Computed values

* HfTa2N4 in Cmcm: r2SCAN meta-GGA lowest volume plasmon energy E_p 16.72 eV, width of the hyperbolic frequency range 0.00 eV
* Hf2TiRh3 in Immm: r2SCAN meta-GGA lowest volume plasmon energy E_p 12.56 eV, width of the hyperbolic frequency range 0.00 eV
* Ni3Te2 in P21/m: r2SCAN meta-GGA lowest volume plasmon energy E_p 17.21 eV
* Pd2TbSi2 in I4/mmm, tetragonal: r2SCAN meta-GGA lowest volume plasmon energy E_p 15.24 eV
* W2AlB2 in P4/mbm: r2SCAN meta-GGA lowest volume plasmon energy E_p 23.45 eV, width of the hyperbolic frequency range 0.00 eV
* Ti3C in Immm, orthorhombic: r2SCAN meta-GGA lowest volume plasmon energy E_p 14.99 eV, width of the hyperbolic frequency range 0.00 eV
* Pd3Pt3Sn2 in Pmmm: r2SCAN meta-GGA lowest volume plasmon energy E_p 21.70 eV
* shandite Pb2Ni3S2: r2SCAN meta-GGA lowest volume plasmon energy E_p 15.46 eV, width of the hyperbolic frequency range 0.00 eV